Computed values

Task: estimate the DFT-LDA result for CuSc2S3Se (P-6m2, #187) (-0.75% uniaxial strain parallel to [11-20]).
Answer: average volume per atom 20.0 A^3/atom

Q: What does Stillinger-Weber (force field) give for Hg2Zn3S4Se (R3m)?
A: The average volume per atom is 22.5 A^3/atom.